First-principles data

Si: the Si(001) surface with 2 Br and 1 H added, and 2 Si removed, structure 627d2a
functional: DFT (r2SCAN)
energy from the start: -3.33 eV

HfO2: polar orthorhombic HfO2 with 1 N, 1 Y and 1 H added, and 1 Hf and 1 O removed, in charge state −1, structure 0c189e
functional: PBEsol
energy from the start: -0.50 eV